Calculated properties

ZnZrF$_6$ in R$\bar{3}$, +1.6% [0001] uniaxial strain / PBEsol / E(ε) − E(0) 0.620 meV/atom / applied uniaxial stress (σ > 0 for tension) 0.777 GPa
ZrTiTe4 in P2/m, -3% uniaxial strain along [001], other dimensions held / LDA (remark: doubtful) / average DOS within approximately ±0.2 eV of the Fermi level 0.383 states/eV per atom
ZrTiHfN$_3$ in Imm2, using the ZrTiNbN$_3$ cell parameters / r2SCAN / electron-phonon mass enhancement parameter λ 0.905 / mean free path l$_e$ of conduction electrons at 300 K 3.519 nm
Lu$_{10}$CuAu in I4/mmm / HSE06 / average DOS within approximately ±0.4 eV of the Fermi level 1.002 states/eV per atom
Ba4CuZn in P4/mmm / PET-OMat-S (machine-learned potential) / cell volume per atom 41.9 A^3/atom
Ca$_2$RuN$_2$ in I4/mmm / PBEsol+DMFT / long-time d-shell moment in the paramagnet (maximum over sites) 0.305 μ_B / instantaneous d-shell moment (maximum over sites) 1.472 μ_B / effective mass enhancement 1.247
CsRbNaAlH$_6$ in F$\bar{4}$3m / PBEsol+D3(BJ) / electron band mass 0.38 m_0
Nb$_4$C$_3$ in I4/mmm / MACE-MPA-0 (machine-learned potential) / enthalpy of formation -0.55 eV/atom
MoRu$_3$RhAl$_3$ in Amm2 / HSE06 (remark: doubtful: it includes the strain energy of another functional's geometry) / enthalpy of formation -0.83 eV/atom
ordered Sc$_{0.75}$Al$_{0.25}$N in I4/mmm / HSE06 / calculated energy band gap 1.41 eV
beta-SrGeP$_2$O$_8$, +1% strain along the [010] axis, no transverse cell relaxation / RS-DDH / calculated energy band gap 8.11 eV
PrMn$_2$SiGe in Cmcm / PBEsol+SOC / average DOS within approximately ±0.2 eV of the Fermi level 1.482 states/eV per atom / largest on-site spin moment 1.715 μ_B / maximum on-site orbital magnetic moment (absolute value) 1.498 μ_B